GePdPtSi (Pmn2₁); DFT (PBEsol) (remark: doubtful: it includes the strain energy of another functional's geometry); formation energy per atom: -0.6 eV atom⁻¹